rhombohedral Li3VO4·6H2O (R3, no. 146) by r2SCAN -> mean Bader charge on lithium atoms 0.90 e, mean Bader charge on vanadium atoms 2.25 e, mean Bader charge on oxygen atoms -1.26 e, mean Bader charge on hydrogen atoms 0.63 e
Ag3Au2Ga (Pmm2) by r2SCAN -> mean Bader charge on silver atoms 0.10 e, mean Bader charge on gold atoms -0.34 e, mean Bader charge on gallium atoms 0.39 e
Ba2CuAu4Ga3 (P-4m2) by r2SCAN -> mean Bader charge on barium atoms 1.33 e, mean Bader charge on copper atoms 0.06 e, mean Bader charge on gold atoms -0.93 e, mean Bader charge on gallium atoms 0.34 e
orthorhombic BaCm2O4 (Pnma, no. 62) by r2SCAN -> mean Bader charge on barium atoms 1.51 e, mean net atomic charge of curium from Bader analysis 2.04 e, mean Bader charge on oxygen atoms -1.40 e